r²SCAN run on Sr6Sc2Al4O15 (C2), self-trapped electron (remark: the carrier may be free) finished: energy gain of the trapped state over the delocalized state = 0.50 eV, level depth from the CBM (E_CBM − E) = 2.21 eV, strain energy of the distorted lattice = 1.71 eV
HSE run on orthorhombic BiFeO3(100) slab, 2 O termination above Bi, from the bulk band edges finished: ionization energy = 6.39 eV
r²SCAN run on SrIrIn2(001) slab (No. 63), In termination above SrIr finished: workfunction = 3.81 eV
HSE run on BaCl2·H2O (No. 62), Cl self-interstitial (Cl_i) finished: charge-state transition level (+1/−1) referenced to the VBM = 1.94 eV, charge-state transition level (+1/−1) under the CBM = 4.68 eV